Computed values

Calculations on TiPd4Ni3Ge4 in P-42m with MACE-MPA-0 (machine-learned potential) (remark: without LO-TO splitting) yield a highest zone-center phonon frequency of 266 cm⁻¹.
Calculations on Pb₅SnS₄Se₂ in P-3m1 with PET-OMat-S (machine-learned potential) (remark: without LO-TO splitting) yield a highest zone-center phonon frequency of 218 cm⁻¹.
With DFT-PBEsol, we obtain for MnPd₄Al₅ in P4/mmm (remark: without LO-TO splitting) a highest zone-center phonon frequency of 339 cm⁻¹.
With PET-OMAD-S (machine-learned potential), we obtain for BaAuBiSe₃ in P2₁/m (remark: without LO-TO splitting) a highest zone-center phonon frequency of 196 cm⁻¹.
Calculations on Ni₃AgAl₄ in R3m with EAM (force field) (remark: without LO-TO splitting) yield a highest zone-center phonon frequency of 291 cm⁻¹.
With DFT-PBEsol, we obtain for NbCu₂Zn₃ in P4/mmm (remark: without LO-TO splitting) a highest zone-center phonon frequency of 232 cm⁻¹.
Calculations on Cd₂ZnSeTe₂ in I-4m2 with PET-MAD-S 1.6 (machine-learned potential) (remark: without LO-TO splitting) yield a highest zone-center phonon frequency of 188 cm⁻¹.
Calculations on Ti₂Ta in P6/mmm with EAM (force field) (remark: without LO-TO splitting) yield a highest zone-center phonon frequency of 282 cm⁻¹.
With DFT-PBEsol, we obtain for Al₅PSb₄ in R3m (remark: without LO-TO splitting) a highest zone-center phonon frequency of 415 cm⁻¹.
With Stillinger-Weber (force field), we obtain for Hg₂Zn₃Te₅ in R3m (remark: without LO-TO splitting) a highest zone-center phonon frequency of 270 cm⁻¹.
Calculations on Hf₃NbCN₂ in Imm2 with DFT-PBEsol (remark: without LO-TO splitting) yield a highest zone-center phonon frequency of 609 cm⁻¹.
With MACE-MPA-0 (machine-learned potential), we obtain for Mn₂Fe₅Co in P3m1 (remark: without LO-TO splitting) a highest zone-center phonon frequency of 231 cm⁻¹.